DFT results

Br6 Li1 Re1 Tl1 (P-31c, no. 163); r2SCAN+rVV10 shifted to the HSE06 gap; calculated onset above band gap 0.09 eV; onset of direct absorption at 10 per μm 2.74 eV; direct absorption at 589 nm 0.00 per μm; efficiency of an ideal solar cell 0.5 μm thick by direct absorption 10.9 %
Li1 Pa1 S4 V1 (Imma, no. 74); r2SCAN shifted to the HSE06 gap; calculated onset above band gap 0.16 eV; onset of direct absorption at 10 per μm 2.21 eV; direct absorption at 589 nm 6.0 per μm; efficiency of an ideal solar cell 0.5 μm thick by direct absorption 21.7 %
Ca4 N2 S1 (Cmcm, no. 63); r2SCAN shifted to the HSE06 gap; calculated onset above band gap 0.22 eV; onset of direct absorption at 10 per μm 2.72 eV; direct absorption at 589 nm 0.89 per μm; efficiency of an ideal solar cell 0.5 μm thick by direct absorption 17.1 %
Cl8 H2 Hf1 K1 (P-1, no. 2); r2SCAN+rVV10 shifted to the HSE06 gap; calculated onset above band gap 0.06 eV; onset of direct absorption at 10 per μm 2.37 eV; direct absorption at 589 nm 4.9 per μm; efficiency of an ideal solar cell 0.5 μm thick by direct absorption 21.7 %